Simulation summary

Compound & Symmetry & System & Functional & N(E) within ~0.4 eV of E_F [states/eV per atom] \\
\hline
La2ZnGe & Fm-3m & K substituting for La, 1 in 16 & GGA-PBEsol & 0.706 \\
Al2LaMgPt4 & R-3m & neutral antisite La on the Mg sublattice (La_Mg), periodic cell with 32 atoms & GGA-PBEsol & 0.418 \\
A15 Mo3Si & - & In atom occupying a Si lattice site (In_Si), 1 in every 8 substituted & r2SCAN+D3(BJ)-ATM & 0.466 \\
Al3B2Fe4 & P4/mmm & Si atom occupying an Al lattice site (Si_Al) (next to 2 Al, 4 B and 8 Fe), 1 in every 12 substituted & OFR2 & 0.410 \\